We ran rSCAN on La2MnFeO6 (#148) (under uniaxial strain of +2% in the [0001] direction) (remark: not the ground state) and found that its net magnetic moment μ is 0.10 Bohr magnetons per atom.